Task: estimate the r²SCAN result for α-gallium sesquioxide.
Answer: distance to the next valence band 0.06 eV

Q: What does r²SCAN give for CaO12P3SbTi in #161?
A: The distance to the next valence band is 0.00 eV.

Q: What does r2SCAN+rVV10 give for C13H10FNO in P21?
A: The distance to the next valence band is 0.23 eV.

Q: What does r2SCAN+U give for CoVO4 in Cmcm?
A: The distance to the next valence band is 0.29 eV.

Q: What does r²SCAN give for SiO2 in P212121?
A: The distance to the next valence band is 0.00 eV.

Q: What does r2SCAN+rVV10 give for AgHgCl in Pmn21?
A: The distance to the next valence band is 1.36 eV.

Task: estimate the r²SCAN result for Al4BaO12Sb2 in #87.
Answer: distance to the next valence band 0.26 eV

Task: estimate the r2SCAN+rVV10 result for ErHoSe4Tl2 in #10.
Answer: distance to the next valence band 1.00 eV

Q: What does r²SCAN give for Li3CuNb4O12 in P1?
A: The distance to the next valence band is 0.04 eV.

Q: What does r2SCAN+rVV10 give for Cl6RbScZn in #163?
A: The distance to the next valence band is 0.00 eV.

Q: What does r²SCAN give for AgInW2O8 (silver indium tungsten oxide) in #15?
A: The distance to the next valence band is 0.00 eV.

Q: What does r²SCAN give for O12Ra4ReScW in #160?
A: The distance to the next valence band is 0.00 eV.